DFT results

With r2SCAN with HSE06 band edges, we obtain for a substitutional cobalt impurity at the zirconium site in Ba7Zr(BO3)6 (R-3, #148) a zero phonon line (electron capture at charge -1) of 3.23 eV, a relaxation energy (electron capture at charge -1) of 1.02 eV, a mean phonon energy (electron capture at charge -1) of 84 meV, a lower bound on the Huang Rhys factor (electron capture at charge -1) of 12.2, a classical barrier to nonradiative capture (electron capture at charge -1) of 1.20 eV and an emission peak if radiative (electron capture at charge -1) of 2.21 eV.

With r2SCAN with HSE06 band edges, we obtain for an oxygen monovacancy in KNaNdTaO5 (P4/nmm, #129) (Wyckoff position 8j (0.02, 0.02, 0.67)) (remark: further charges may be stable) a zero phonon line (hole capture at charge +1) of 3.62 eV, a relaxation energy (hole capture at charge +1) of 1.83 eV, a mean phonon energy (hole capture at charge +1) of 42 meV, a lower bound on the Huang Rhys factor (hole capture at charge +1) of 43.2, a classical barrier to nonradiative capture (hole capture at charge +1) of 0.44 eV and an emission peak if radiative (hole capture at charge +1) of 1.79 eV.

Calculations on an oxygen monovacancy in BaMgO2 (Cmcm, #63) (4a (0, 0, 0)) with r2SCAN with HSE06 band edges (remark: further charges may be stable) yield a zero phonon line (hole capture at charge +1) of 2.38 eV, a relaxation energy (hole capture at charge +1) of 1.01 eV, a mean phonon energy (hole capture at charge +1) of 43 meV, a lower bound on the Huang Rhys factor (hole capture at charge +1) of 23.4, a classical barrier to nonradiative capture (hole capture at charge +1) of 0.46 eV and an emission peak if radiative (hole capture at charge +1) of 1.36 eV.

Calculations on a substitutional chromium impurity at the tin site in Ca2Al2Sn2O9 (Pbcn, #60) with r2SCAN with HSE06 band edges yield a zero phonon line (hole capture at charge -1) of 2.92 eV, a relaxation energy (hole capture at charge -1) of 1.01 eV, a mean phonon energy (hole capture at charge -1) of 72 meV, a lower bound on the Huang Rhys factor (hole capture at charge -1) of 14.1, a classical barrier to nonradiative capture (hole capture at charge -1) of 0.91 eV and an emission peak if radiative (hole capture at charge -1) of 1.91 eV.